First-principles data

Ba5Mg (P4/mmm), (110) surface, 9.2 Å film / HISS / electron work function 2.4 eV
CuRh3Ti2 (P-3m1), (10-10) face, t_film = 7.4 Å / DFT (PBEsol) / electron work function 4.2 eV